Computed values

Pt4Co2CuFe2 (C2/m, no. 12) / GAM (remark: doubtful: it includes the strain energy of another functional's geometry) / energy of mixing from Fe3Co2Pt4 and Cu3Co2Pt4 in the C2/m structure 14.64 meV/atom